DFT results

## InZnAgF₆ (No. 163), T = 300 K
r2SCAN results
phonon frequency below which 50% of the heat is carried: 39 cm^-1
phonon frequency below which 90% of the heat is carried: 187 cm^-1

## Zn2Sc2O5 (R3m), at 300 K
r2SCAN results
phonon frequency below which 50% of the heat is carried: 80 cm^-1
phonon frequency below which 90% of the heat is carried: 229 cm^-1

## C22H12MnO8 (P-1), at 300 K
r2SCAN+rVV10 results
phonon frequency below which 50% of the heat is carried: 46 cm^-1
phonon frequency below which 90% of the heat is carried: 231 cm^-1

## Co₂CaF₆ (No. 162), T = 300 K
r2SCAN+U results
phonon frequency below which 50% of the heat is carried: 68 cm^-1
phonon frequency below which 90% of the heat is carried: 207 cm^-1

## ZrCaGeO₅ (No. 2), T = 300 K
r2SCAN results
phonon frequency below which 50% of the heat is carried: 77 cm^-1
phonon frequency below which 90% of the heat is carried: 490 cm^-1

## SrZr4N6 (Cmcm), at 600 K
r2SCAN results
phonon frequency below which 50% of the heat is carried: 91 cm^-1
phonon frequency below which 90% of the heat is carried: 246 cm^-1

## Cr₃AlZn₂Se₈ (No. 166), T = 300 K
r2SCAN results
phonon frequency below which 50% of the heat is carried: 50 cm^-1
phonon frequency below which 90% of the heat is carried: 117 cm^-1

## BaB2C2 (I4/mcm), at 300 K
r2SCAN results
phonon frequency below which 50% of the heat is carried: 260 cm^-1
phonon frequency below which 90% of the heat is carried: 603 cm^-1